* Ta6MoW4Rh in Imm2: SevenNet-l3i5 (machine-learned potential) lowest Γ-point phonon frequency excluding acoustic modes (imaginary reported as negative) 63.21 1/cm
* SrBaAs in I4/mmm: PET-OMat-S (machine-learned potential) (remark: without LO-TO splitting) highest Γ-point phonon frequency 151 1/cm